Calculated properties

pyrochlore dysprosium ruthenate, for T = 300 K; r2SCAN; cubic anharmonic force as a percentage of the harmonic force at classical thermal displacements: 14; percentage contribution of four-phonon processes to the scattering of heat-carrying phonons: 10; percentage of lattice thermal conductivity from wave-like tunnelling: 9
Rh₂Al₉ in P2₁/c, for T = 600 K; r2SCAN; cubic anharmonic force as a percentage of the harmonic force at classical thermal displacements: 24; percentage contribution of four-phonon processes to the scattering of heat-carrying phonons: 18; percentage of lattice thermal conductivity from wave-like tunnelling: 34
Cr4SiSe8 in F-43m, at 600 K; r2SCAN; cubic anharmonic force as a percentage of the harmonic force at classical thermal displacements: 24; percentage contribution of four-phonon processes to the scattering of heat-carrying phonons: 7; percentage of lattice thermal conductivity from wave-like tunnelling: 4
ZnScRhO4 in Imma, at 300 K; r2SCAN; cubic anharmonic force as a percentage of the harmonic force at classical thermal displacements: 17; percentage contribution of four-phonon processes to the scattering of heat-carrying phonons: 6; percentage of lattice thermal conductivity from wave-like tunnelling: 1